We ran transition-state theory on rev-vdW-DF2//r²SCAN+rVV10 on the reaction [C7H8N]* + Ru(EtCp)2 → EtCp* + [C7H8N]Ru(EtCp) (Ru(EtCp)2 = bis(ethylcyclopentadienyl)ruthenium) at a full inhibitor layer of p-toluidine (bound by toluidine → C7H8N* + ½ H2; 5.6 per nm²) on clean TiN (100) facet (surface cell area 1.78 nm², p = 10 Pa) (remark: not checked against measurements; a surface atom is drawn up, over an unknown barrier; an inhibitor lifts off the surface, over an unknown barrier; from a constrained structure, not a true saddle; its electronic state is in doubt; the final products' energy is unknown; with estimated vibrations) and found that its lg(r$_{net}$ / s⁻¹) per site, competing pathways excluded, T = 150 °C is -97.9, its lg(r$_{net}$ / s⁻¹) per site, competing pathways excluded, T = 250 °C is -79.4 and its lg(r$_{net}$ / s⁻¹) per site, competing pathways excluded, T = 350 °C is -66.7.

When the reaction O-H* + LaCp3 → O-La(C5H5)2* + CpH (LaCp3 = tris(cyclopentadienyl)lanthanum) at a full inhibitor layer of aniline (bound by aniline + OH* → C6H6N* + H2O; 4.2 per nm²) on amorphous HfO2 with 6.7 OH per nm² (1.19 nm² cell, gas at 10 Pa) is calculated with transition-state theory on HSE06-D3(BJ)//r²SCAN+rVV10 (remark: not checked against measurements; a surface atom is drawn up, over an unknown barrier; an unconfirmed saddle; one patch of a glass that a learned potential made; with estimated vibrations), the lg(r$_{net}$ / s⁻¹) per site, competing pathways excluded, T = 150 °C is -27.1, the lg(r$_{net}$ / s⁻¹) per site, competing pathways excluded, T = 250 °C is -22.4 and the lg(r$_{net}$ / s⁻¹) per site, competing pathways excluded, T = 350 °C is -19.1.

When the reaction RuCpEt(CO)2 → Ru(C5H5)Et(CO)* + CO (RuCpEt(CO)2 = dicarbonyl(cyclopentadienyl)(ethyl)ruthenium) at a full inhibitor layer of acetic acid (bound by AcOH + OH* → C2H3O2* + H2O; 3.4 per nm²) on amorphous SiO$_2$ surface with an OH density of 4.1 nm⁻² (surface cell area 1.45 nm², p = 10 Pa) is calculated with transition-state theory on optB88-vdW//r²SCAN+rVV10 (remark: not checked against measurements; an unconfirmed saddle; one patch of a glass that a learned potential made; the separated products may be too high; the slab has a lower form; with estimated vibrations), the lg(r$_{net}$ / s⁻¹) per site, competing pathways excluded, T = 150 °C is -17.2, the lg(r$_{net}$ / s⁻¹) per site, competing pathways excluded, T = 250 °C is -14.1 and the lg(r$_{net}$ / s⁻¹) per site, competing pathways excluded, T = 350 °C is -11.9.

When the reaction ZrCp(NMe2)3 → C11H22N3Zr* + H* (by C-H scission; ZrCp(NMe2)3 = (cyclopentadienyl)tris(dimethylamido)zirconium) at a full inhibitor layer of (dimethylamino)trimethylsilane (bound by SiMe3(NMe2) → SiC5H14N* + ½ H2; 2.0 per nm²), less one molecule per cell, on clean tungsten (110) surface (surface cell area 1.48 nm², p = 10 Pa) is calculated with transition-state theory on rev-vdW-DF2//r²SCAN+rVV10 (remark: not checked against measurements; an unconfirmed saddle; assumes that the H is carried off; with estimated vibrations), the lg(r$_{net}$ / s⁻¹) per site, competing pathways excluded, T = 150 °C is 4.2, the lg(r$_{net}$ / s⁻¹) per site, competing pathways excluded, T = 250 °C is 4.1 and the lg(r$_{net}$ / s⁻¹) per site, competing pathways excluded, T = 350 °C is 4.0.

When the reaction [C5HF6O2]* + HfCl4 → Cl* + [C5HF6O2]HfCl3* at a full inhibitor layer of hexafluoroacetylacetone (enol) (bound by Hhfac → C5HO2F6* + ½ H2; 2.7 per nm²) on bare Cu(111) (1.48 nm² cell, gas at 10 Pa) is calculated with transition-state theory on optB88-vdW//r²SCAN+rVV10 (remark: not checked against measurements; a higher saddle may lie on the way; a product has no bond to the surface, and might desorb; from a constrained structure, not a true saddle; the top may be a constrained point on the way into the layer; with estimated vibrations), the lg(r$_{net}$ / s⁻¹) per site, competing pathways excluded, T = 150 °C is -1.8, the lg(r$_{net}$ / s⁻¹) per site, competing pathways excluded, T = 250 °C is -1.4 and the lg(r$_{net}$ / s⁻¹) per site, competing pathways excluded, T = 350 °C is -1.3.

We ran transition-state theory on rev-vdW-DF2//r²SCAN+rVV10 on the reaction Si(NCO)4 → SiC4N4O4* (in which the surface's Si-N bond parts) on amorphous Si3N4 with 4.3 NH2 and 4.3 NH per nm² (1.16 nm² cell, gas at 10 Pa) (remark: this method missed its lab check on sticking probabilities; its edge-sharing tetrahedra may be unusually reactive; one patch of a glass that a learned potential made; the adsorbed and transition states count from slightly different forms of the surface; the product can fall back, so it assumes a further step that takes 1 s; the reference surface relaxed to a lower form; the slab has a lower form; the surface rearranged as it relaxed; with estimated vibrations) and found that its lg(r$_{net}$ / s⁻¹) per site, competing pathways excluded, T = 150 °C is -3.7, its lg(r$_{net}$ / s⁻¹) per site, competing pathways excluded, T = 250 °C is -3.8, its lg(r$_{net}$ / s⁻¹) per site, competing pathways excluded, T = 350 °C is -4.1 and its lg(r$_{net}$ / s⁻¹) per site, competing pathways excluded, T = 450 °C is -5.6.

When the reaction HfCp(NMe2)3 → C11H22HfN3* + H* (by C-H scission; HfCp(NMe2)3 = (cyclopentadienyl)tris(dimethylamido)hafnium) at a full inhibitor layer of 1-octanethiol (bound by OctSH → C8H17S* + ½ H2; 5.7 per nm²) on bare Ru(0001) (1.57 nm² cell, gas at 10 Pa) is calculated with transition-state theory on optB88-vdW//r²SCAN+rVV10 (remark: not checked against measurements; from a constrained structure, not a true saddle; the final products' energy is unknown; the inhibitors move aside, over an unknown barrier; with estimated vibrations), the lg(r$_{net}$ / s⁻¹) per site, competing pathways excluded, T = 150 °C is -94.7, the lg(r$_{net}$ / s⁻¹) per site, competing pathways excluded, T = 250 °C is -77.9 and the lg(r$_{net}$ / s⁻¹) per site, competing pathways excluded, T = 350 °C is -66.5.